PET-MAD-S 1.6 (machine-learned potential) predicts that PdPtTe₂ in R3m (remark: without LO-TO splitting) has an ω_max(Γ) of 191 cm^-1. PET-OMAD-S (machine-learned potential) predicts that ordered Ta₀.₅Nb₀.₅WO₄ in Cmm2 (remark: without LO-TO splitting) has an ω_max(Γ) of 799 cm^-1. DFT (PBEsol) gives ordered Sn₀.₅Si₀.₅O₂ in C222₁ (remark: without LO-TO splitting) an ω_max(Γ) of 1035 cm^-1. DFT (PBE) gives La₂YLuO₆ in Cm (remark: without LO-TO splitting) an ω_max(Γ) of 551 cm^-1.